compound	system	functional	remark	result
free-standing (101) slab of tetragonal (P42/nmc) HfO2 with 5 cation layers	Miller indices refer to a 3.6 × 3.6 × 5.2 Å cell, 1 O per 45 Å² cell on each surface replaced by 2 Cl each	one-shot HSE06 on r2SCAN+rVV10 orbitals and geometries	not checked against measurements	surface energy (mean of both faces, relative to the crystal and free HCl and H2O at 0 K) 0.47 J m-2; ΔE vs. bulk m-phase (P21/c) and free HCl and H2O at 0 K 286.7 meV per cation; bulk energy of the parent phase with respect to monoclinic P21/c bulk 155.5 meV per cation; substitution energy per O replaced with 2 Cl, relative to the clean slab, with HCl as reactant and H2O as by-product (negative if exothermic) -2.043 eV; ionization potential change ΔI compared with the bare slab (bulk valence band top to vacuum level, both faces averaged) 1.02 eV
ScF3 (100) facet at its site of sixfold coordination	reaction Sc* + F* + SiCl4(g) → ScCl* + SiFCl3(g) at a top Sc atom (originally bonded to 6 F), 1.62 nm² surface cell	RPBE//r2SCAN+rVV10	not checked against measurements	reaction energy of the ligand's uptake -0.14 eV
OH-terminated a-WO3 (4.1 OH/nm²) as a model for tungsten native oxide	reaction O-[C3H9Si]* + Ru(EtCp)2 → O-Ru(EtCp)* + [C3H9Si]EtCp (Ru(EtCp)2 = bis(ethylcyclopentadienyl)ruthenium) at a full inhibitor layer of (dimethylamino)trimethylsilane (bound by SiMe3(NMe2) + H* → SiC3H9* + C2H7N; 2.7 per nm²), less one molecule per cell,, cell footprint 1.46 nm², gas pressure set to 10 Pa	transition-state theory on rev-vdW-DF2//r2SCAN+rVV10	not checked against measurements; from a constrained structure, not a true saddle; one patch of a glass that a learned potential made; the final products' energy is unknown; with estimated vibrations	common logarithm of the net per-site reaction rate in s⁻¹ at 150 °C, competition from other reactions ignored -59.9; common logarithm of the net per-site reaction rate in s⁻¹ at 250 °C, competition from other reactions ignored -48.7; common logarithm of the net per-site reaction rate in s⁻¹ at 350 °C, competition from other reactions ignored -41.1
gas-phase reaction SiH3CH3 → CH3 + SiH3	-	ωB97M-V//PBE0-D3(BJ) in PySCF	not checked against measurements	298 K enthalpy of reaction 377.2 kJ mol⁻¹